compound	system	method	remark	result
amorphous In-Ga-Zn oxide (In:Ga:Zn = 2:1:3)	In atom (neighbours O at 2.09, 2.10, 2.12, 2.19, 2.30 and 2.30 Å; nearest metal Zn at 3.03 Å; 2.33 Å from the defect) at interstitial H (charge +1; as a hydroxyl; nearest metals In at 2.3 Å, Zn at 2.5 Å, In at 2.6 Å, Zn at 3.0 Å and In at 3.1 Å)	r2SCAN	such values missed their lab check, which had only other elements; a learned potential made the glass	¹¹⁵In C_Q -171 MHz; η (EFG) 0.57
non-crystalline In–Ga–Zn oxide with [In]:[Ga]:[Zn] = 2:1:1	In atom (bonded to 5 O and 1 H; to 6 O without the defect; 1.91 Å from the defect) at interstitial H (charge -1; as H on metal; nearest metals Zn at 1.7 Å, In at 1.9 Å, In at 2.6 Å, Zn at 2.7 Å and In at 3.0 Å)	r2SCAN	such values missed their lab check, which had only other elements; a learned potential made the glass; usually not the lowest form at this charge	¹¹⁵In C_Q -173 MHz; η (EFG) 0.23
low-density a-InGaZnO<sub>4</sub> model with ρ = 5.53 g·cm⁻³	In atom (bonded to 5 O; to 6 O without the defect; 3.86 Å from the defect) at interstitial H (charge -1; as a hydroxyl; nearest metals Ga at 2.3 Å, Ga at 2.4 Å, Ga at 3.0 Å, Ga at 3.0 Å and Ga at 3.1 Å)	r2SCAN	such values missed their lab check, which had only other elements; a learned potential made the glass; metals trap two of the electrons, and in HSE06 such forms are almost never as stable as charge +1; includes a lasting rearrangement of the glass	¹¹⁵In C_Q 264 MHz; η (EFG) 0.36
In<sub>2</sub>O<sub>3</sub> in the amorphous state	In atom (bonded to 5 O at 2.04 to 2.22 Å), pristine, quenched model 2	HSE06 on r2SCAN geometries	such values missed their lab check, which had only other elements; a learned potential made the glass	¹¹⁵In C_Q -198 MHz
non-crystalline In–Ga–Zn oxide with [In]:[Ga]:[Zn] = 2:2:1	In atom (bonded to 6 O; 3.12 Å from the defect) at interstitial H (charge -1; as H on metal; nearest metals In at 1.9 Å, In at 2.0 Å, In at 2.8 Å, In at 3.1 Å and In at 3.4 Å)	LAK on r2SCAN geometries	such values missed their lab check, which had only other elements; a learned potential made the glass; usually not the lowest form at this charge; the sign means little, as η is near 1	¹¹⁵In C_Q -149 MHz
non-crystalline In–Ga–Zn oxide with [In]:[Ga]:[Zn] = 1:3:2	In atom (bonded to 5 O; 3.65 Å from the defect) at interstitial H (charge +1; as a hydroxyl; nearest metals Zn at 2.2 Å, Zn at 2.4 Å, Ga at 2.4 Å, Zn at 2.5 Å and Zn at 2.5 Å)	r2SCAN	such values missed their lab check, which had only other elements; a learned potential made the glass	¹¹⁵In C_Q -163 MHz; η (EFG) 0.46
non-crystalline In–Ga–Zn oxide with [In]:[Ga]:[Zn] = 3:1:2	In atom (with a share of the trapped electrons; neighbours O at 2.05, 2.08, 2.27, 2.33 and 2.59 Å; nearest metal In at 2.82 Å; 3.59 Å from the defect) at interstitial H (charge -1; as a hydroxyl; nearest metals Zn at 2.2 Å, In at 2.5 Å, In at 2.7 Å, Ga at 3.3 Å and Ga at 3.3 Å)	LAK on r2SCAN geometries	such values missed their lab check, which had only other elements; a learned potential made the glass; the structure isn't a minimum in HSE06; it may ionize in a larger cell; metals trap two of the electrons, and in HSE06 such forms are almost never as stable as charge +1; includes a lasting rearrangement of the glass	¹¹⁵In C_Q 243 MHz; η (EFG) 0.79
indium zinc oxide (amorphous, 1 In per 1 Zn)	In atom (neighbours O at 2.11, 2.12, 2.15, 2.19, 2.24 and 2.36 Å; nearest metal In at 3.12 Å; 2.94 Å from the defect) at interstitial H (charge +1; as a hydroxyl; nearest metals Zn at 2.5 Å, Zn at 2.5 Å, In at 2.8 Å, In at 2.9 Å and In at 3.1 Å)	r2SCAN	such values missed their lab check, which had only other elements; a learned potential made the glass	¹¹⁵In C_Q 66 MHz; η (EFG) 0.47
amorphous In-Ga-Zn oxide (In:Ga:Zn = 1:1:4)	In atom (bonded to 5 O; 3.93 Å from the defect) at interstitial H (charge -1; as H on metal; nearest metals Ga at 1.5 Å, Ga at 2.3 Å, Zn at 2.5 Å, Zn at 3.0 Å and Ga at 3.1 Å)	r2SCAN	such values missed their lab check, which had only other elements; a learned potential made the glass; usually not the lowest form at this charge	¹¹⁵In C_Q 61 MHz; η (EFG) 0.64
amorphous In-Zn oxide (In:Zn = 5:1)	In atom (bonded to 5 O; to 4 O without the defect; 3.42 Å from the defect) at an O vacancy (charge +2; the missing O was bonded to 4 In; nearest metals In at 2.1 Å, In at 2.2 Å, In at 2.3 Å, In at 2.3 Å and In at 3.4 Å)	HSE06 on r2SCAN geometries	such values missed their lab check, which had only other elements; a learned potential made the glass; includes a lasting rearrangement of the glass; the sign means little, as η is near 1	¹¹⁵In C_Q 298 MHz
amorphous In-Ga oxide (In:Ga = 3:1)	In atom (with a share of the trapped electrons; neighbours O at 2.15, 2.18, 2.19 and 2.20 Å; nearest metal In at 2.97 Å; 2.79 Å from the defect) at interstitial H (charge -1; as a hydroxyl; nearest metals In at 2.5 Å, In at 2.7 Å, In at 2.7 Å, In at 2.7 Å and In at 2.8 Å)	HSE06 on r2SCAN geometries	such values missed their lab check, which had only other elements; a learned potential made the glass; it may ionize in a larger cell; metals trap two of the electrons, and in HSE06 such forms are almost never as stable as charge +1	¹¹⁵In C_Q 269 MHz; η (EFG) 0.24
non-crystalline In–Ga–Zn oxide with [In]:[Ga]:[Zn] = 4:1:1	In atom (bonded to 6 O at 2.06 to 2.34 Å), pristine, quenched model 3	HSE06 on r2SCAN geometries	such values missed their lab check, which had only other elements; a learned potential made the glass	¹¹⁵In C_Q 280 MHz
non-crystalline In–Ga–Zn oxide with [In]:[Ga]:[Zn] = 5:1:3	In atom (bonded to 6 O; 3.05 Å from the defect) at interstitial H (charge -1; as H on metal; nearest metals Zn at 1.7 Å, In at 2.0 Å, In at 3.0 Å, Zn at 3.1 Å and In at 3.5 Å)	LAK on r2SCAN geometries	such values missed their lab check, which had only other elements; a learned potential made the glass; usually not the lowest form at this charge	¹¹⁵In C_Q 68 MHz
non-crystalline In–Ga–Zn oxide with [In]:[Ga]:[Zn] = 5:1:6	In atom (bonded to 5 O; 3.11 Å from the defect) at interstitial H (charge -1; as a hydroxyl; nearest metals In at 2.6 Å, In at 2.7 Å, In at 2.7 Å, Zn at 2.8 Å and Ga at 2.9 Å)	r2SCAN	such values missed their lab check, which had only other elements; a learned potential made the glass; metals trap two of the electrons, and in HSE06 such forms are almost never as stable as charge +1; includes a lasting rearrangement of the glass	¹¹⁵In C_Q -119 MHz; η (EFG) 0.47
indium gallium oxide (amorphous, 1 In per 5 Ga)	In atom (bonded to 5 O at 2.09 to 2.16 Å), pristine, quenched model 2	LAK on r2SCAN geometries	such values missed their lab check, which had only other elements; a learned potential made the glass	¹¹⁵In C_Q 145 MHz
non-crystalline In–Ga–Zn oxide with [In]:[Ga]:[Zn] = 1:2:1	In atom (bonded to 4 O; 3.92 Å from the defect) at interstitial H (charge -1; as a hydroxyl; nearest metals Ga at 2.4 Å, In at 2.5 Å, Ga at 3.0 Å, In at 3.3 Å and Ga at 3.3 Å)	HSE06 on r2SCAN geometries	such values missed their lab check, which had only other elements; a learned potential made the glass; metals trap two of the electrons, and in HSE06 such forms are almost never as stable as charge +1; includes a lasting rearrangement of the glass	¹¹⁵In C_Q -274 MHz
non-crystalline In–Ga–Zn oxide with [In]:[Ga]:[Zn] = 2:1:2	In atom (bonded to 4 O; to 5 O without the defect; 2.40 Å from the defect) at an O vacancy holding one H (charge +1; as H on metal; the missing O was bonded to 1 In, 1 Ga and 1 Zn; nearest metals Ga at 1.6 Å, Zn at 2.0 Å, In at 2.4 Å, Zn at 3.5 Å and Zn at 3.7 Å)	HSE06 on r2SCAN geometries	such values missed their lab check, which had only other elements; a learned potential made the glass	¹¹⁵In C_Q 283 MHz
non-crystalline In–Ga–Zn oxide with [In]:[Ga]:[Zn] = 10:1:1	In atom (bonded to 5 O; 2.86 Å from the defect) at an O vacancy (charge +2; the missing O was bonded to 3 In; nearest metals In at 2.4 Å, In at 2.6 Å, In at 2.9 Å, In at 2.9 Å and Zn at 3.2 Å)	LAK on r2SCAN geometries	such values missed their lab check, which had only other elements; a learned potential made the glass	¹¹⁵In C_Q 128 MHz
amorphous In-Ga-Zn oxide (In:Ga:Zn = 4:2:3)	In atom (bonded to 5 O at 2.03 to 2.25 Å), defect-free, quenched sample 6	r2SCAN	such values missed their lab check, which had only other elements; a learned potential made the glass	¹¹⁵In C_Q -218 MHz; η (EFG) 0.55
non-crystalline In–Ga–Zn oxide with [In]:[Ga]:[Zn] = 1:1:2	In atom (bonded to 6 O at 2.11 to 2.37 Å), pristine, quenched model 4	LAK on r2SCAN geometries	such values missed their lab check, which had only other elements; a learned potential made the glass; the sign means little, as η is near 1	¹¹⁵In C_Q -155 MHz
indium gallium oxide (amorphous, 2 In per 1 Ga)	In atom (bonded to 6 O; 3.24 Å from the defect) at interstitial H (charge -1; as H on metal; nearest metals In at 1.8 Å, In at 2.2 Å, In at 2.5 Å, In at 3.0 Å and In at 3.2 Å)	r2SCAN	such values missed their lab check, which had only other elements; a learned potential made the glass; usually not the lowest form at this charge; includes a lasting rearrangement of the glass; the sign means little, as η is near 1	¹¹⁵In C_Q 200 MHz; η (EFG) 0.93
amorphous In-Ga-Zn oxide (In:Ga:Zn = 3:2:1)	In atom (bonded to 5 O at 2.05 to 2.29 Å), defect-free, quenched sample 1	r2SCAN	such values missed their lab check, which had only other elements; a learned potential made the glass	¹¹⁵In C_Q 202 MHz; η (EFG) 0.69
amorphous In-Zn oxide (In:Zn = 2:1)	In atom (bonded to 4 O; 2.74 Å from the defect) at interstitial H (charge -1; as H on metal; nearest metals In at 1.8 Å, In at 2.1 Å, In at 2.7 Å, Zn at 3.1 Å and Zn at 3.4 Å)	HSE06 on r2SCAN geometries	such values missed their lab check, which had only other elements; a learned potential made the glass; usually not the lowest form at this charge; the sign means little, as η is near 1	¹¹⁵In C_Q -207 MHz
indium zinc oxide (amorphous, 1 In per 2 Zn)	In atom (bonded to 6 O; 3.62 Å from the defect) at an O vacancy holding one H (charge -1; as H on metal; the missing O was bonded to 1 In and 2 Zn; nearest metals Zn at 1.8 Å, Zn at 2.0 Å, In at 2.2 Å, In at 3.2 Å and Zn at 3.3 Å)	HSE06 on r2SCAN geometries	such values missed their lab check, which had only other elements; a learned potential made the glass; it may ionize in a larger cell; metals trap two of the electrons, and in HSE06 such forms are almost never as stable as charge +1	¹¹⁵In C_Q 129 MHz